Simulation summary

formula  case  functional  remark  result
amorphous Al2O3 surface with F at an areal density of 7.2 atoms/nm²  surface Al atom (bonded to F and 4 O, and to Cl of the adsorbate; 1.8 Å below the adsorbate-free surface's top heavy atom) beside intact adsorbed SiMe3Cl, coverage = 0.90/nm2  r2SCAN ΔSCF on r2SCAN+rVV10 geometries  its lab check passed, but had no case like this; one small patch, and a learned potential made the glass; the surface is metastable, as it has a lower form; its calibration, in a metal, may not carry over  Al 2p3/2 core-level binding energy (CLBE, from the surface's pre-adsorption vacuum level, aligned to one measured peak) 81.88 eV
clean (110) surface of RuAl  Al atom (bonded to C and 2 Cl, and to 2 Ru and Al of the surface) of intact adsorbed AlMeCl2, coverage = 1.00/nm2  PBEsol ΔSCF on r2SCAN+rVV10 geometries  its lab check passed, but had no case like this; its calibration, in a metal, may not carry over; at best metastable, as a reacted form is lower  Al 2p3/2 binding energy (referenced to the Fermi level, calibrated to one measured line) 73.15 eV